{"compound": "amorphous SiBCN with 8% H (modelled as Si28B24N54C8H10)", "system": "reaction B-C + H2 → B-H + H-C of one molecule with one B-C bond, at one 1.42 Å bond picked for a low product, with the attacked B bonded to 1 N and 1 C, and the leaving C to 1 B and 2 Si at angles of 117° and 125° to the bond", "method": "PBE0-D3(BJ) on r²SCAN+rVV10 geometries", "remark": "not checked against measurements; the glass is a bond-switching model; this glass's gap and easiest reactions may be those of defects", "reactant complex energy with respect to the isolated molecule and the empty glass [eV]": -0.21}
{"compound": "gas-phase reaction AlH2(NHMe) → AlH3 + HN=CH2", "method": "transition-state theory on CCSD(T)//PBE0-D3(BJ)", "remark": "not checked against measurements; the saddle lies below the separated products", "decadic logarithm of k∞ in s⁻¹ at a temperature of 200 °C": -5.5, "decadic logarithm of k∞ in s⁻¹ at a temperature of 300 °C": -2.3, "decadic logarithm of k∞ in s⁻¹ at a temperature of 400 °C": 0.0}
{"compound": "baddeleyite-type hafnia", "system": "point defect B_{i}, net magnetization 1 μB (q = +2), 0 μB (q = +1), metastable geometry for q = +1", "method": "DD-r²SCAN", "remark": "one charge is never the lowest (negative U); the host also self-traps holes; such values missed their lab check", "Eem^vert (h⁺ capture, initial q = +1) [eV]": 2.63, "vertical absorption energy for exciting a valence band electron to the defect at charge +2 [eV]": 5.71}
{"compound": "aqueous-phase ligand exchange [Cu(H2O)4]⁺ + C6H4N3⁻ → [Cu(C6H4N3)(H2O)] + 3 H2O", "system": "ligand, in any protonation state: benzotriazole", "method": "r²SCAN-D4/SMD//B3LYP-D4 with no outer waters", "remark": "the same calculation in ωB97M-V/SMD missed its lab check; the method's mean absolute error on like measurements is 8.8 log units", "common logarithm of the equilibrium binding constant at 25 °C": 13.6}
{"compound": "otherwise H-covered Si(110)", "system": "band of the rock of NH2 bonded to Si (one mode per cell) at the reacting site after the step NH3(g) → NH2* + H* (at two bonded surface atoms (bare Si and bare Si)), 1.3 nm² cell", "method": "r²SCAN+rVV10", "remark": "not checked against measurements; this method's intensities are noisy on Si and Ge, and weak ones by twofold or more; the product may have lower forms", "per-cell infrared absorption intensity for light polarized normal to the surface [km/mol]": 0.0}
{"compound": "Mo(CH3)Cl4* fragmentation step giving MoCl4* + CH3* on an Mo(321) slab", "method": "harmonic transition-state theory on r²SCAN+rVV10//rev-vdW-DF2", "remark": "the same calculation in rev-vdW-DF2 missed its lab check on barriers; only an estimate, as no saddle converged", "decadic logarithm of the forward rate coefficient in s⁻¹ at 200 °C": 12.1, "decadic logarithm of the forward rate coefficient in s⁻¹ at 300 °C": 12.2, "decadic logarithm of the forward rate coefficient in s⁻¹ at 400 °C": 12.3, "log10 kb (s⁻¹ per site, unit coverages) at 300 °C": -0.9}
{"compound": "antipolar orthorhombic (Pbca) ZrO2 with Ti on 37.5% of the cation sites", "system": "stress-free, one quasi-random Zr20Ti12O64 cell", "method": "r2SCAN", "remark": "not checked against measurements", "shortest cell edge in the pseudocubic setting [Å]": 4.913, "pseudocubic lattice parameter bpc, with apc ≤ bpc ≤ cpc [Å]": 4.996, "largest pseudocubic lattice parameter [Å]": 5.161}
{"compound": "amorphous SiO2 with 4.1 OH per nm²", "system": "reaction [C5H9O2]* + Hf(NMe2)4 → NMe2* + [C5H9O2]Hf(NMe2)3 (Hf(NMe2)4 = tetrakis(dimethylamido)hafnium) at a full inhibitor layer of pivalic acid (bound by tBuCOOH + OH* → C5H9O2* + H2O; 2.8 per nm²), less one molecule per cell,, 1.45 nm² cell, gas at 10 Pa", "method": "transition-state theory on optB88-vdW//r²SCAN+rVV10", "remark": "not checked against measurements; an unconfirmed saddle; one patch of a glass that a learned potential made; the separated products may be too high; the slab has a lower form; with estimated vibrations", "log10 of the net rate per site in s⁻¹ at 150 °C, ignoring competing reactions": -7.6, "log10 of the net rate per site in s⁻¹ at 250 °C, ignoring competing reactions": -7.1, "log10 of the net rate per site in s⁻¹ at 350 °C, ignoring competing reactions": -6.8}
{"compound": "beta-silicon nitride", "system": "point defect Ir_{Si}, total magnetization (μB): 1 for q = 0, 2 for q = -1", "method": "HISS", "remark": "the spin is unsure; such values missed their lab check", "relaxation energy in charge state 0, from the equilibrium geometry of charge state -1 [eV]": 0.81, "Huang–Rhys factor for lattice relaxation after the charge-state change -1 → 0, evaluated in charge state 0": 13, "effective phonon energy ħΩ in charge state 0, along the 0/-1 configuration coordinate [meV]": 51, "relaxation energy in charge state -1, from the equilibrium geometry of charge state 0 [eV]": 0.80, "Huang–Rhys factor for lattice relaxation after the charge-state change 0 → -1, evaluated in charge state -1": 14, "effective phonon energy ħΩ in charge state -1, along the 0/-1 configuration coordinate [meV]": 50}
{"compound": "gaseous GaCl2⁻", "system": "singlet, anion of: gallium dichloride", "method": "ωB97X-D3(BJ)", "net atomic charge of gallium in the Hirshfeld scheme [e]": -0.05, "Hirshfeld charge per Cl atom [e]": -0.47}
{"compound": "P21/c-phase ZrO2 with 6.25% of cation sites Gd, 3.12% of cation sites Ce and 1.56% of O sites vacant to compensate charge", "system": "fully relaxed, single Zr29Gd2CeO63 SQS", "method": "r²SCAN+rVV10", "remark": "not checked against measurements", "shortest cell edge in the pseudocubic setting [Å]": 5.160, "pseudocubic lattice parameter bpc, with apc ≤ bpc ≤ cpc [Å]": 5.254, "largest pseudocubic lattice parameter [Å]": 5.309}
{"compound": "ZB gallium arsenide", "system": "point defect Cr_{Ga}, total magnetization (μB): 2 for q = +1, 3 for q = 0", "method": "r2SCAN", "remark": "may be a broken-symmetry spin state; such values missed their lab check", "relaxation energy in charge state +1, from the equilibrium geometry of charge state 0 [eV]": 0.13, "Huang–Rhys factor for lattice relaxation after the charge-state change 0 → +1, evaluated in charge state +1": 9.4, "effective phonon energy ħΩ in charge state +1, along the +1/0 configuration coordinate [meV]": 12, "relaxation energy in charge state 0, from the equilibrium geometry of charge state +1 [eV]": 0.14, "Huang–Rhys factor for lattice relaxation after the charge-state change +1 → 0, evaluated in charge state 0": 9.7, "effective phonon energy ħΩ in charge state 0, along the +1/0 configuration coordinate [meV]": 13}